- α-GaN, Zn_Ga–In_Ga pair, charge 0, spin 1/2, about Cs symmetry, nucleus: Zn with 4 N at 1.98 to 2.13 Å, part of the defect, 2.13 Å from the atom with the most spin: DD-PBE0 on HSE06 geometries (remark: the isotropic part lacks core polarization) a_iso(⁶⁷Zn) -44.6 MHz, ⁶⁷Zn dipolar hyperfine coupling T (A∥ = a_iso + 2T) 7.03 MHz
- wurtzite ZnO (P6_3mc), Cr_Zn, charge +1, spin 3/2, about Cs symmetry, nucleus: Zn with 4 O at 1.96 to 2.04 Å, 3.28 Å from the atom with the most spin, mean of 3 alike: HSE06 (remark: the isotropic part lacks core polarization) a_iso(⁶⁷Zn) 2.20 MHz, ⁶⁷Zn dipolar hyperfine coupling T (A∥ = a_iso + 2T) 0.18 MHz
- bixbyite In2O3, Zn_In–N_O pair, charge +3, spin 1/2, on the In site with 6 O at a mean 2.19 Å, about C1 symmetry, nucleus: Zn with 1 N at 1.93 Å and 3 O at 1.93 to 1.95 Å, part of the defect, 1.93 Å from the atom with the most spin: DD-PBE0 on HSE06 geometries (remark: the isotropic part lacks core polarization) a_iso(⁶⁷Zn) 15.6 MHz, ⁶⁷Zn dipolar hyperfine coupling T (A∥ = a_iso + 2T) 4.96 MHz